First-principles data

| Formula | Symmetry | Functional | Result |
|---|---|---|---|
| Ge2Si2Zr5 | Cmce | r²SCAN | mean Bader basin volume (Zr) 15.4 Å³; mean Bader basin volume (Ge) 26.1 Å³; mean Bader basin volume (Si) 22.1 Å³ |
| C5H8O3S | P-1 | r2SCAN with spin–orbit coupling | valence spin splitting 0.00 meV; valence spin splitting coefficient α 0.00 eV Å; conduction spin splitting 0.00 meV; conduction spin splitting coefficient α 0.00 eV Å |
| P14PbZn | Pnma | r2SCAN shifted to the HSE06 gap | refractive index at 589 nm (along a) 3.39; refractive index at 589 nm (along b) 3.73; refractive index at 589 nm (along c) 3.63 |
| HfMnSe4 | P2/m | r2SCAN+rVV10 | largest spin moment within a sphere 3.28 μB |
| IrNi3 | Cmmm | r²SCAN | mean Bader charge (Ni) 0.16 e; mean Bader charge (Ir) -0.47 e |
| CuGdPb | P63mc | r²SCAN | log moment slope with log volume 0.01; hydrostatic bulk modulus 73.8 GPa |
| Cu4FePd7 | P-3m1 | r²SCAN | nearest neighbours (Cu–Cu) 2.48 Å; nearest neighbours (Fe–Pd) 2.48 Å; nearest neighbours (Pd–Cu) 2.55 Å |
| Ga3Ni4Sc2 | Cmce | r²SCAN | plasma frequency 3.50 eV; rms Fermi velocity 3.46 ×10⁵ m/s; resistivity times mean free path 14.9 ×10⁻¹⁶ Ω m²; lowest plasma frequency 3.11 eV; highest plasma frequency 4.07 eV; resistivity times mean free path along best axis 11.8 ×10⁻¹⁶ Ω m² |